DFT results

Crystal  Space group  System  Functional  Remark  Result
Y in place of Hf at the 180° domain wall on (110) in polar orthorhombic (Pca21) Hf0.5Zr0.5O2  -  with the tetragonal pattern reversed and the polar layers in register, cations ordered in planes that alternate along c, charge -1, defect at (0.5, 0.5, 0) of the non-polar parent's cell, one defect per 74 Å² of wall  r2SCAN+rVV10  not checked against measurements; uncorrected for its images' field, which can attract the wall  binding energy to the wall (positive if they attract) 0.107 eV; size of its energy difference between the two domains 0.000 eV
hydroxylated wurtzite ZnO(0001), with 5.6 bridging OH per nm²  -  C atom (in C2F3O2; bonded to 2 O and C) of the adsorbed product of the step OH* + CF3COOH → O2CCF3* + H2O, coverage 0.92 per nm²  r2SCAN ΔSCF on r2SCAN+rVV10 geometries  its lab check passed, but had no case like this; the slab has an unscreened polarization field; the slab's own field lowers the top's lines by roughly 0.2 eV against the substrate's; the product may have lower forms; less sure, as electrons probably drifted into a level that the hole pulls down  core-level C 1s binding energy (from the vacuum level of the adsorbate-free surface, calibrated to one measured line) 292.16 eV
dissociation of adsorbed NH₂N into adsorbed NH₂ and N on W(110)  -  -  rev-vdW-DF2  not checked against measurements  reaction energy (each species adsorbed separately) -1.97 eV
β-Si3N4(0001) with 6.0 OH and 6.0 NH per nm², after replacing 2.0 OH per nm² by Cl  -  reaction OH(surface) + 1/2 Cl2(g) → Cl(surface) + 1/2 O2(g) + 1/2 H2(g), 1.50 nm² cell  RPBE//r2SCAN+rVV10  not checked against measurements; the starting surface has a lower form  mean reaction energy (from zero up to this coverage) 1.69 eV
single Sr adatom on a free-standing pristine 1T-PtSe₂ monolayer  -  at the transition state for passing through  r2SCAN+rVV10  -  deformation energy of the sheet 6.71 eV
reaction SiH2Br* → SiH2* + Br* on tetragonal MoSi2(112)  -  -  non-spin-polarized r2SCAN+rVV10//rev-vdW-DF2  the same calculation in rev-vdW-DF2 missed its lab check; these minima needn't be the lowest  forward barrier from the local minimum just before the transition state 0.512 eV; reverse barrier from the local minimum just after the transition state 0.864 eV
Si(100)-2×1:Cl, with a single Cl on every dimer atom  -  reaction Ru(dmbd)(CO)3 → Ru(dmbd)(CO)2* + CO (Ru(dmbd)(CO)3 = tricarbonyl(2,3-dimethylbutadiene)ruthenium), 1.18 nm² cell, gas at 10 Pa  transition-state theory on r2SCAN+rVV10  this method missed its lab check on sticking probabilities; the saddle may be that of another motion  Arrhenius activation energy of the reaction from the adsorbed state (250 °C) 1.82 eV; log10 of the prefactor of the reaction from the adsorbed state in s⁻¹ (250 °C) 14.1; log10 of the rate constant of the reaction from the adsorbed state in s⁻¹ (250 °C) -3.5; log10 of the reverse rate constant in s⁻¹ (250 °C) 9.7; log10 of the reaction probability per collision (250 °C) -17.2
a-InGaZnO (In:Ga:Zn = 2:1:3)  -  O atom (bonded to 1 In, 1 Ga and 2 Zn; 3.14 Å from the defect) at interstitial H (charge -1; as H on metal; nearest metals Ga at 1.6 Å, Ga at 2.0 Å, Zn at 2.6 Å, Zn at 3.1 Å and In at 3.3 Å)  LAK on r2SCAN geometries  such values missed their lab check; a learned potential made the glass; usually not the lowest form at this charge; the sign means little, as η is near 1  quadrupole coupling C_Q of ¹⁷O 4.09 MHz
slab model of the orthorhombic Pca21 HfO₂ (001) surface (free-standing, 2 cation layers)  -  polar axis c, with 1 × (F⁻ added on the positive face and O replaced by F on the negative face) per 26 Å² cell, faces named by its polarization as cut  r2SCAN+rVV10  not checked against measurements; the film left that phase as it relaxed, and what it became depends on the search  spacing between cation layers 1 and 2 (counted from the polarization's positive face) 2.236 Å
diamond-cubic germanium  Fd3̄m  Wᵢ, with the pure elements as reservoirs  rev-vdW-DF2 with HSE06 band edges  an unsure finite-size correction; a lower state may be missing; not checked against measurements  formation energy with Fermi level in mid gap 4.77 eV; most stable charge with Fermi level in mid gap 0.00 e
clean Cu(111)  -  S atom (bonded to 2 O, and to Cu of the surface) of intact adsorbed SO2, coverage 1.14 per nm²  PBEsol ΔSCF on r2SCAN+rVV10 geometries  -  core-level S 2p3/2 binding energy (from the Fermi level, calibrated to one measured line) 164.04 eV
As in place of one N atom 2.1 Å below the TiN(100) surface  -  -  rev-vdW-DF2  this method missed its lab check on pure metals; reference state: run without spin, though it may be magnetic  segregation energy (from the like site 4.3 Å deep, negative if this site is favored) -0.15 eV
gaseous ZnMeF⁻  -  doublet, anion of: fluoro(methyl)zinc  ωB97X-D3(BJ)  the ion is at best metastable  zero-point energy 0.960 eV; lowest harmonic wavenumber 39 cm-1; highest harmonic wavenumber 3114 cm-1
Bi/h-BN free-standing monolayer with a pentagon-heptagon grain boundary, tilt angle 21.8°, homoelemental N-N bonds (one Bi atom)  -  where it lands from above  r2SCAN+rVV10  -  Bader charge of Bi 0.04 e; Hirshfeld moment of Bi 2.80 μB; net spin moment 3 μB; shortest Bi-B distance 3.74 Å; shortest Bi-N distance 3.76 Å
dissociative electron ionisation of an isolated HfCl₃(NH₂) molecule into HfCl₂(NH₂)⁺, atomic chlorine and 2 outgoing electrons  -  -  ωB97M-V//ωB97X-D3(BJ)  not checked against measurements  thermochemical threshold energy at 0 K 12.37 eV
hydroxylated m-ZrO₂(1̄11) with 4.5 bridging OH/nm²  -  tetrakis(dimethylamido)molybdenum adsorbed, 1.33 nm² cell  HSE06-D3(BJ)//r2SCAN+rVV10  not checked against measurements; includes a rearrangement of the surface  molecular adsorption energy (negative if bound) -1.82 eV
Ga(NCO)(g) + e⁻ → Ga(g) + NCO⁻(g)  -  -  B2GP-PLYP-D3(BJ)//ωB97X-D3(BJ)  not checked against measurements  thermochemical threshold energy at 0 K 1.18 eV
a-InGaZnO₄ (cooling rate 3 K/ps)  -  O atom (bonded to 2 In and 1 Ga at 1.80 to 2.31 Å), defect-free, quenched sample 1  r²SCAN  such values missed their lab check; a learned potential made the glass  quadrupole coupling C_Q of ¹⁷O 3.61 MHz; field-gradient asymmetry η 0.44
free-standing (110) slab of tetragonal (P42/nmc) Hf₀.₅Zr₀.₅O₂ with 6 cation layers  -  indexed on a 3.6 × 3.6 × 5.2 Å cell, Hf and Zr in alternate planes, with 2 HCl taken up on each face per 26 Å² cell  r2SCAN+rVV10  not checked against measurements; it may have no barrier to the lower form; only metastable  surface stress along the cell's 5.06 Å edge (positive if tensile) -2.74 N/m; surface stress perpendicular to the cell's 5.06 Å edge (positive if tensile) -0.38 N/m; magnitude of the shear surface stress along the cell's 5.06 Å edge 0.03 N/m
gas-phase ion-pair formation e⁻ + MoCp2Br → MoCpBr⁺ + Cp⁻ + e⁻  -  -  ωB97M-V//ωB97X-D3(BJ)  not checked against measurements  thermochemical threshold energy at 0 K 8.51 eV
aqueous cleavage of the Ge-O bond of Ge(OH)3-OSi(OH)3 (a cluster model of SiGe's oxide) by H2O2 (keeping its O-O bond)  -  3 further explicit waters, etchant at 1 mol/L, associative path  PBE0-D3(BJ)/SMD//B3LYP-D4  this method missed its lab check; the change with temperature is unreliable  log10 of the Eyring rate per bond in s⁻¹ (80 °C, 1 mol/L of etchant) 3.2
isolated neutral Be–N atom pair  -  lowest electronic state found, relative to the separate atoms  scalar-relativistic MP2  not checked against measurements  interaction energy (0.6 Å apart) 54.61 eV; interaction energy (0.7 Å apart) 35.50 eV; interaction energy (0.8 Å apart) 21.30 eV; interaction energy (0.9 Å apart) 11.28 eV; interaction energy (1 Å apart) 5.248 eV; interaction energy (1.1 Å apart) 1.845 eV
gas-phase ion-pair formation e⁻ + GaMe(OH) → GaMe⁺ + OH⁻ + e⁻  -  -  B2GP-PLYP-D3(BJ)//ωB97X-D3(BJ)  not checked against measurements  thermochemical threshold energy at 0 K 8.96 eV
clean Mo(110)  -  reaction AlEt3 → AlEt2* + Et* (AlEt3 = triethylaluminium) at a full inhibitor layer of aniline (bound by aniline → C6H6N* + ½ H2; 2.6 per nm²), less one molecule per cell,, 1.54 nm² cell  r2SCAN+rVV10  not checked against measurements  reaction energy (from the separated reactants to the adsorbed products) -2.17 eV